Simulation summary

monoclinic Hg2ZnTe3 (C2)
functional: DFT (PBEsol)
lowest zone-center optical phonon frequency (negative if imaginary): 27.04 cm-1

NiO2, nanosheet, +1.5% in-plane biaxial strain
functional: DFT (PBEsol)
lowest zone-center optical phonon frequency (negative if imaginary): 491.1 cm-1

rhombohedral In4NAsSb2 (R3m)
functional: MACE-MPA-0 (machine-learned potential)
lowest zone-center optical phonon frequency (negative if imaginary): 23.19 cm-1

brucite-type H2NiO2, under biaxial strain of -0.75% in the (0001) plane
functional: vdW-DF-C09
lowest zone-center optical phonon frequency (negative if imaginary): 332.7 cm-1

monoclinic InGa5As3Sb3 (Cm)
functional: DFT (PBEsol)
lowest zone-center optical phonon frequency (negative if imaginary): 34.85 cm-1

wurtzite MgO (P63mc)
functional: vdW-DF
lowest zone-center optical phonon frequency (negative if imaginary): 197.8 cm-1

galena (PbS) (Fm-3m), strained +3.6% in shear between [001] and [110]
functional: r2SCAN+SOC
lowest zone-center optical phonon frequency (negative if imaginary): -56.14 cm-1

orthorhombic Hf2GeSiTe8 (Pmmm)
functional: PET-OMAD-S (machine-learned potential)
lowest zone-center optical phonon frequency (negative if imaginary): -56.17 cm-1